When Ti-substituted beta-Ga$_{2}$O$_{3}$ (C2/m, Ga-site fraction 2.5%, dopant concentration 9.5×10²⁰ cm⁻³) (ordered neutral dopants, site CN = 6 (O neighbors), undoped-host lattice (r2SCAN), w/o SOC) is calculated with TASK on r2SCAN geometries (remark: not checked against measurements), the mean energy of the second-lowest majority-spin Ti d level in the conduction band (above the valence band edge) is 7.02 eV, the bottom of the second-lowest majority-spin Ti d level in the conduction band (above the valence band edge) is 6.64 eV, the top of the second-lowest majority-spin Ti d level in the conduction band (above the valence band edge) is 7.37 eV, the filling of the second-lowest majority-spin Ti d level in the conduction band is 0.0 % and the share on Ti of the second-lowest majority-spin Ti d level in the conduction band is 42 %.
When R3m-phase InGaZnO$_{4}$ doped on the Zn site at Ti/(Ti + Zn) = 11.1 at.% (1.4×10²¹ Ti atoms/cm³) (Ga and Zn on separate crystal planes, periodically arranged neutral dopants, cell fixed to the undoped r2SCAN one, spin-orbit interaction omitted) is calculated with r2SCAN (remark: not checked against measurements; dopant states pin the Fermi level, so the carrier count is an estimate), the mean energy of the second-lowest majority-spin Ti d level in the conduction band (above the valence band edge) is 4.03 eV, the bottom of the second-lowest majority-spin Ti d level in the conduction band (above the valence band edge) is 3.97 eV, the top of the second-lowest majority-spin Ti d level in the conduction band (above the valence band edge) is 4.12 eV, the filling of the second-lowest majority-spin Ti d level in the conduction band is 0.0 % and the share on Ti of the second-lowest majority-spin Ti d level in the conduction band is 73 %.
When R3m-phase InGaZnO$_{4}$ doped on the In site at Ti/(Ti + In) = 11.1 at.% (1.4×10²¹ Ti atoms/cm³) (Ga and Zn on separate crystal planes, periodically arranged neutral dopants, cell fixed to the undoped r2SCAN one, spin-orbit interaction omitted) is calculated with TASK on r2SCAN geometries (remark: not checked against measurements; dopant states pin the Fermi level, so the carrier count is an estimate), the mean energy of the second-lowest majority-spin Ti d level in the conduction band (above the valence band edge) is 4.25 eV, the bottom of the second-lowest majority-spin Ti d level in the conduction band (above the valence band edge) is 4.20 eV, the top of the second-lowest majority-spin Ti d level in the conduction band (above the valence band edge) is 4.29 eV, the filling of the second-lowest majority-spin Ti d level in the conduction band is 0.0 % and the share on Ti of the second-lowest majority-spin Ti d level in the conduction band is 85 %.